| Crystal | Space group | System | Functional | Remark | Substitution energy [eV] |
|---|---|---|---|---|---|
| graphite (carbon) | P6_3/mmc | Be on a lattice site (site 1 of 2), 1 in 48 | PET-OMat-S (machine-learned potential) | doubtful: it includes the strain energy of another functional's geometry | 5.0 |